Computed values

compound	symmetry	case	theory	remark	static dielectric constant ε<sub>0</sub>
In<sub>2</sub>TaNbO<sub>8</sub>	P2, #3	biaxially strained by -0.75% in the (010) plane	GGA-PBEsol	-	19.1
BeHgZnS<sub>3</sub>	Imm2, #44	biaxially strained by -1.5% in the (100) plane	GGA-PBEsol	doubtful	13.0
LiLaRhSb	F-43m	-	GGA-PBEsol	doubtful	38.3
BeCdZn<sub>2</sub>Te<sub>4</sub>	P-4m2, #115	-	GGA-PBEsol	-	11.0
CdSiAsP	I2<sub>1</sub>2<sub>1</sub>2<sub>1</sub>, #24	lattice fixed to that of ZnSiAsP	r²SCAN	-	11.9
indium monosulfide	Pnnm, #58	biaxially strained by -4.5% in the (010) plane	GGA-PBEsol	doubtful: it relaxed to a cell whose proportions differ from the given one's by over 8%	25.6
CsZnAs	C2/m, #12	at 1 GPa	r²SCAN	-	10.2
silver plumbite	C2/c, #15	biaxially strained by +1.2% in the (010) plane	GGA-PBEsol	-	13.9
MgIn<sub>2</sub>Se<sub>3</sub>S	P1, #1	-	GGA-PBEsol	-	9.8
In<sub>2</sub>H<sub>2</sub>O<sub>2</sub>SeS	Pm, #6	-	r²SCAN	-	9.3
NaBeP	P6<sub>3</sub>/mmc, #194	-	r²SCAN	-	10.2
YAl<sub>3</sub>O<sub>6</sub>	R3, #146	ε_[0001] = +0.75%, uniaxial	r²SCAN	-	13.5